Compound, System, Theory, Remark, Result
neutral S atom interacting with a neutral Ba atom in vacuum, "CM-frame energies, classical scattering off the repulsive wall of the lowest electronic state found", scalar-relativistic r2SCAN, not checked against measurements, σ_MT(E = 100 eV) 4.76 Å²; σ_MT(E = 300 eV) 2.82 Å²; σ_MT(E = 1000 eV) 1.37 Å²; σ_MT(E = 3000 eV) 0.657 Å²
neutral Fe atom interacting with a neutral Sn atom in vacuum, "CM-frame energies, classical scattering off the repulsive wall of the lowest electronic state found", scalar-relativistic PBE0, not checked against measurements, σ_MT(E = 100 eV) 4.44 Å²; σ_MT(E = 300 eV) 2.75 Å²; σ_MT(E = 1000 eV) 1.46 Å²; σ_MT(E = 3000 eV) 0.778 Å²
an isolated pair of neutral Tc and Pd atoms, "lowest electronic state found, classical scattering by the repulsive part of the potential, by centre-of-mass energy", scalar-relativistic ωB97M-V, not checked against measurements, σ_MT(E = 100 eV) 4.59 Å²; σ_MT(E = 300 eV) 3.05 Å²; σ_MT(E = 1000 eV) 1.80 Å²; σ_MT(E = 3000 eV) 0.981 Å²
pair of neutral Rb atoms in vacuum, "CM-frame energies, classical scattering off the repulsive wall of the lowest electronic state found", scalar-relativistic ωB97M-V, not checked against measurements, σ_MT(E = 100 eV) 5.41 Å²; σ_MT(E = 300 eV) 3.10 Å²; σ_MT(E = 1000 eV) 1.55 Å²; σ_MT(E = 3000 eV) 0.814 Å²
neutral Br atom interacting with a neutral Bi atom in vacuum, "CM-frame energies, classical scattering off the repulsive wall of the lowest electronic state found", scalar-relativistic r2SCAN, not checked against measurements, σ_MT(E = 100 eV) 5.51 Å²; σ_MT(E = 300 eV) 3.50 Å²; σ_MT(E = 1000 eV) 1.98 Å²; σ_MT(E = 3000 eV) 1.08 Å²
neutral Sr atom interacting with a neutral Sn atom in vacuum, "CM-frame energies, classical scattering off the repulsive wall of the lowest electronic state found", scalar-relativistic MP2, not checked against measurements, σ_MT(E = 100 eV) 5.40 Å²; σ_MT(E = 300 eV) 3.31 Å²; σ_MT(E = 1000 eV) 1.83 Å²; σ_MT(E = 3000 eV) 0.967 Å²
neutral Ca atom interacting with a neutral Hg atom in vacuum, "CM-frame energies, classical scattering off the repulsive wall of the lowest electronic state found", scalar-relativistic PBE0, not checked against measurements, σ_MT(E = 100 eV) 4.66 Å²; σ_MT(E = 300 eV) 2.85 Å²; σ_MT(E = 1000 eV) 1.57 Å²; σ_MT(E = 3000 eV) 0.822 Å²
neutral Si atom interacting with a neutral Ar atom in vacuum, "CM-frame energies, classical scattering off the repulsive wall of the lowest electronic state found", scalar-relativistic ωB97M-V, not checked against measurements, σ_MT(E = 100 eV) 3.36 Å²; σ_MT(E = 300 eV) 1.77 Å²; σ_MT(E = 1000 eV) 0.766 Å²; σ_MT(E = 3000 eV) 0.323 Å²
neutral W atom interacting with a neutral Hg atom in vacuum, "CM-frame energies, classical scattering off the repulsive wall of the lowest electronic state found", scalar-relativistic r2SCAN, not checked against measurements, σ_MT(E = 100 eV) 5.76 Å²; σ_MT(E = 300 eV) 3.77 Å²; σ_MT(E = 1000 eV) 2.25 Å²; σ_MT(E = 3000 eV) 1.32 Å²
neutral Mo atom interacting with a neutral Ta atom in vacuum, "CM-frame energies, classical scattering off the repulsive wall of the lowest electronic state found", scalar-relativistic LDA, not checked against measurements, σ_MT(E = 100 eV) 4.55 Å²; σ_MT(E = 300 eV) 3.14 Å²; σ_MT(E = 1000 eV) 1.88 Å²; σ_MT(E = 3000 eV) 1.06 Å²
an isolated pair of neutral In and I atoms, "lowest electronic state found, classical scattering by the repulsive part of the potential, by centre-of-mass energy", scalar-relativistic ωB97M-V, not checked against measurements, σ_MT(E = 100 eV) 5.67 Å²; σ_MT(E = 300 eV) 3.67 Å²; σ_MT(E = 1000 eV) 2.10 Å²; σ_MT(E = 3000 eV) 1.12 Å²
neutral He atom interacting with a neutral Mo atom in vacuum, "CM-frame energies, classical scattering off the repulsive wall of the lowest electronic state found", scalar-relativistic LDA, not checked against measurements, σ_MT(E = 100 eV) 1.59 Å²; σ_MT(E = 300 eV) 0.807 Å²; σ_MT(E = 1000 eV) 0.324 Å²; σ_MT(E = 3000 eV) 0.112 Å²
an isolated pair of neutral Se and Cs atoms, "lowest electronic state found, classical scattering by the repulsive part of the potential, by centre-of-mass energy", scalar-relativistic ωB97M-V, not checked against measurements, σ_MT(E = 100 eV) 5.46 Å²; σ_MT(E = 300 eV) 3.33 Å²; σ_MT(E = 1000 eV) 1.80 Å²; σ_MT(E = 3000 eV) 0.938 Å²
neutral B atom interacting with a neutral N atom in vacuum, "CM-frame energies, classical scattering off the repulsive wall of the lowest electronic state found", scalar-relativistic r2SCAN, not checked against measurements, σ_MT(E = 100 eV) 1.12 Å²; σ_MT(E = 300 eV) 0.501 Å²; σ_MT(E = 1000 eV) 0.174 Å²; σ_MT(E = 3000 eV) 0.0550 Å²
neutral Mn atom interacting with a neutral Xe atom in vacuum, "CM-frame energies, classical scattering off the repulsive wall of the lowest electronic state found", scalar-relativistic CCSD(T), not checked against measurements, σ_MT(E = 100 eV) 4.69 Å²; σ_MT(E = 300 eV) 2.87 Å²; σ_MT(E = 1000 eV) 1.51 Å²
neutral Li atom interacting with a neutral Zr atom in vacuum, "CM-frame energies, classical scattering off the repulsive wall of the lowest electronic state found", scalar-relativistic PBE0, not checked against measurements, σ_MT(E = 100 eV) 2.04 Å²; σ_MT(E = 300 eV) 1.03 Å²; σ_MT(E = 1000 eV) 0.434 Å²; σ_MT(E = 3000 eV) 0.159 Å²
neutral Fe atom interacting with a neutral Cs atom in vacuum, "CM-frame energies, classical scattering off the repulsive wall of the lowest electronic state found", scalar-relativistic PBE0, not checked against measurements, σ_MT(E = 100 eV) 4.37 Å²; σ_MT(E = 300 eV) 2.77 Å²; σ_MT(E = 1000 eV) 1.52 Å²; σ_MT(E = 3000 eV) 0.802 Å²
an isolated pair of neutral Ag atoms, "lowest electronic state found, classical scattering by the repulsive part of the potential, by centre-of-mass energy", scalar-relativistic ωB97M-V, not checked against measurements, σ_MT(E = 100 eV) 5.29 Å²; σ_MT(E = 300 eV) 3.37 Å²; σ_MT(E = 1000 eV) 1.88 Å²; σ_MT(E = 3000 eV) 1.04 Å²
neutral B atom interacting with a neutral Pt atom in vacuum, "CM-frame energies, classical scattering off the repulsive wall of the lowest electronic state found", scalar-relativistic LDA, not checked against measurements, σ_MT(E = 100 eV) 2.49 Å²; σ_MT(E = 300 eV) 1.52 Å²; σ_MT(E = 1000 eV) 0.739 Å²; σ_MT(E = 3000 eV) 0.338 Å²
neutral Li atom interacting with a neutral Ag atom in vacuum, "CM-frame energies, classical scattering off the repulsive wall of the lowest electronic state found", scalar-relativistic CCSD(T), not checked against measurements, σ_MT(E = 100 eV) 2.02 Å²; σ_MT(E = 300 eV) 1.05 Å²; σ_MT(E = 1000 eV) 0.455 Å²; σ_MT(E = 3000 eV) 0.182 Å²
neutral Ba atom interacting with a neutral Pt atom in vacuum, "CM-frame energies, classical scattering off the repulsive wall of the lowest electronic state found", scalar-relativistic LDA, not checked against measurements, σ_MT(E = 100 eV) 5.54 Å²; σ_MT(E = 300 eV) 3.79 Å²; σ_MT(E = 1000 eV) 2.26 Å²; σ_MT(E = 3000 eV) 1.28 Å²
neutral He atom interacting with a neutral Sn atom in vacuum, "CM-frame energies, classical scattering off the repulsive wall of the lowest electronic state found", scalar-relativistic CCSD(T), not checked against measurements, σ_MT(E = 100 eV) 1.79 Å²; σ_MT(E = 300 eV) 0.875 Å²; σ_MT(E = 1000 eV) 0.357 Å²; σ_MT(E = 3000 eV) 0.132 Å²
neutral I atom interacting with a neutral Tl atom in vacuum, "CM-frame energies, classical scattering off the repulsive wall of the lowest electronic state found", scalar-relativistic PBE0, not checked against measurements, σ_MT(E = 100 eV) 6.09 Å²; σ_MT(E = 300 eV) 4.01 Å²; σ_MT(E = 1000 eV) 2.34 Å²; σ_MT(E = 3000 eV) 1.30 Å²
neutral K atom interacting with a neutral Te atom in vacuum, "CM-frame energies, classical scattering off the repulsive wall of the lowest electronic state found", scalar-relativistic ωB97M-V, not checked against measurements, σ_MT(E = 100 eV) 4.93 Å²; σ_MT(E = 300 eV) 2.89 Å²; σ_MT(E = 1000 eV) 1.44 Å²; σ_MT(E = 3000 eV) 0.706 Å²
an isolated pair of neutral Li and Ge atoms, "lowest electronic state found, classical scattering by the repulsive part of the potential, by centre-of-mass energy", scalar-relativistic CCSD(T), not checked against measurements, σ_MT(E = 100 eV) 1.67 Å²; σ_MT(E = 300 eV) 0.853 Å²; σ_MT(E = 1000 eV) 0.335 Å²; σ_MT(E = 3000 eV) 0.127 Å²
neutral He atom interacting with a neutral Mn atom in vacuum, "CM-frame energies, classical scattering off the repulsive wall of the lowest electronic state found", scalar-relativistic ωB97M-V, not checked against measurements, σ_MT(E = 100 eV) 1.19 Å²; σ_MT(E = 300 eV) 0.563 Å²; σ_MT(E = 1000 eV) 0.221 Å²; σ_MT(E = 3000 eV) 0.0742 Å²
neutral O atom interacting with a neutral Ga atom in vacuum, "CM-frame energies, classical scattering off the repulsive wall of the lowest electronic state found", scalar-relativistic CCSD(T), "not checked against measurements; less sure, as one determinant describes the pair poorly", σ_MT(E = 3000 eV) 0.288 Å²
neutral As atom interacting with a neutral Pd atom in vacuum, "CM-frame energies, classical scattering off the repulsive wall of the lowest electronic state found", scalar-relativistic ωB97M-V, not checked against measurements, σ_MT(E = 100 eV) 4.40 Å²; σ_MT(E = 300 eV) 2.88 Å²; σ_MT(E = 1000 eV) 1.57 Å²; σ_MT(E = 3000 eV) 0.832 Å²
neutral Sb atom interacting with a neutral I atom in vacuum, "CM-frame energies, classical scattering off the repulsive wall of the lowest electronic state found", scalar-relativistic ωB97M-V, not checked against measurements, σ_MT(E = 100 eV) 6.00 Å²; σ_MT(E = 300 eV) 3.80 Å²; σ_MT(E = 1000 eV) 2.15 Å²; σ_MT(E = 3000 eV) 1.14 Å²
neutral Rb atom interacting with a neutral Y atom in vacuum, "CM-frame energies, classical scattering off the repulsive wall of the lowest electronic state found", scalar-relativistic PBE0, not checked against measurements, σ_MT(E = 100 eV) 5.21 Å²; σ_MT(E = 300 eV) 3.11 Å²; σ_MT(E = 1000 eV) 1.59 Å²; σ_MT(E = 3000 eV) 0.830 Å²
neutral Ga atom interacting with a neutral Xe atom in vacuum, "CM-frame energies, classical scattering off the repulsive wall of the lowest electronic state found", scalar-relativistic r2SCAN, not checked against measurements, σ_MT(E = 100 eV) 4.88 Å²; σ_MT(E = 300 eV) 3.00 Å²; σ_MT(E = 1000 eV) 1.67 Å²; σ_MT(E = 3000 eV) 0.873 Å²
neutral H atom interacting with a neutral Bi atom in vacuum, "CM-frame energies, classical scattering off the repulsive wall of the lowest electronic state found", scalar-relativistic PBE0, not checked against measurements, σ_MT(E = 100 eV) 1.34 Å²; σ_MT(E = 300 eV) 0.648 Å²; σ_MT(E = 1000 eV) 0.250 Å²; σ_MT(E = 3000 eV) 0.0907 Å²